1. V3W5 (P4/mmm): HSE06 frequency of the lowest Γ-point optical mode (negative values denote imaginary frequencies) 51.46 cm⁻¹